Simulation summary

When a Zn atom (neighbours O at 1.91, 1.93, 2.09, 2.14 and 2.35 Å; nearest metal In at 2.96 Å; 2.59 Å from the defect) at interstitial H (charge +1; as a hydroxyl; nearest metals Zn at 2.4 Å, Zn at 2.5 Å, Zn at 2.6 Å, In at 2.7 Å and Zn at 2.9 Å) in amorphous InGaZnO4 is calculated with DFT (r2SCAN) (remark: not checked against measurements; a learned potential made the glass; includes a lasting rearrangement of the glass; without the cell's charged background, about 0.2 eV higher per unit of positive charge; with the core hole its sign may differ), the ΔE$_B$(Zn 1s, initial state) with respect to the pristine-film Zn average is -0.31 eV and the Zn 1s binding energy shift in the initial-state approximation, relative to the same atom without the defect is -0.33 eV.

When gaseous WCp(CO)⁺ (triplet, cation of: carbonyl(cyclopentadienyl)tungsten) is calculated with PBE0-D3(BJ)//ωB97X-D3(BJ) (remark: the singlet is spin-contaminated, so the true gap is probably about twice this), the electronic energy of the singlet state with respect to the triplet state is 0.34 eV.

When a Cl atom (in ClF; bonded to F, and to O of the surface) of reacted ClF3 (split into ClFO (with O from the slab, with no bond to the surface) and 2 × F (on Si)) on dried a-SiO$_2$ slab with a free OH coverage of 1.4 nm⁻² and strained Si exposed at the surface (adsorption density 0.69 nm⁻²) is calculated with r2SCAN ΔSCF on r2SCAN+rVV10 geometries (remark: its lab check passed, but had no case like this; one small patch, and a learned potential made the glass; the surface is metastable, as it has a lower form; other products may be lower; less sure, as electrons probably drifted into a level that the hole pulls down), the binding energy E$_b$ of the chlorine 2p3/2 level with respect to the vacuum level of the surface without adsorbates (calibrated to one measured line) is 211.05 eV.

When TiI$_2$* → TiI* + I* on N/Ti-terminated TiN(100) is calculated with rev-vdW-DF2 (remark: this method missed its lab check; the saddle has no imaginary mode on a rigid slab), the activation energy from the adsorbed reactant is 1.30 eV.